First-principles data

Q: What does DD-r²SCAN give for the Mn_Ge defect in Ge-I (charge-state-specific ground-state geometry)?
A: The relaxation volume (charge -1, Fermi level at the valence band top) is 4.7 Å³, the relaxation volume (charge -1, Fermi level at the conduction band bottom) is -3.1 Å³, the slope of the formation energy with tensile biaxial strain in the (001) plane (charge -1, Fermi level at the valence band top) is -28 meV/%, the slope of the formation energy with tensile strain under uniaxial stress along [110] (charge -1, Fermi level at the valence band top, minimum over orientations) is -14 meV/% and the slope of the formation energy with tensile strain under uniaxial stress along [110] (charge -1, Fermi level at the valence band top, maximum over orientations) is -14 meV/%.

Q: What does r2SCAN meta-GGA give for the Fe_i defect in zincblende SiGe (ordered alloy, ground-state structure in each charge state) (remark: not checked against measurements)?
A: The relaxation volume (charge +1, Fermi level at the valence band top) is 6.1 Å³, the relaxation volume (charge +1, Fermi level at the conduction band bottom) is 3.3 Å³, the slope of the formation energy with tensile biaxial strain in the (001) plane (charge +1, Fermi level at the valence band top) is -42 meV/%, the slope of the formation energy with tensile strain under uniaxial stress along [110] (charge +1, Fermi level at the valence band top, minimum over orientations) is -22 meV/% and the slope of the formation energy with tensile strain under uniaxial stress along [110] (charge +1, Fermi level at the valence band top, maximum over orientations) is -18 meV/%.

Task: estimate the r2SCAN meta-GGA result for Si_Ga-V_O in monoclinic InGaZnO4 [#10] (cation-ordered cell, minimum-energy defect configuration for every charge state) (remark: not checked against measurements).
Answer: relaxation volume (charge +1, Fermi level at the valence band top) -8.0 Å³, relaxation volume (charge +1, Fermi level at the conduction band bottom) -4.9 Å³, slope of the formation energy with tensile biaxial strain in the (001) plane (charge +1, Fermi level at the valence band top) 256 meV/% and slope of the formation energy with tensile strain under uniaxial stress along [100] (charge +1, Fermi level at the valence band top) 66 meV/%

Task: estimate the r2SCAN meta-GGA result for N_P-V_P in cubic InP [#216] (at the global minimum of its migration energy profile) (remark: a rival form or path lies close; this method missed its lab check).
Answer: relaxation volume (charge +1, Fermi level at the valence band top) -32.4 Å³ and relaxation volume (charge +1, Fermi level at the conduction band bottom) -18.7 Å³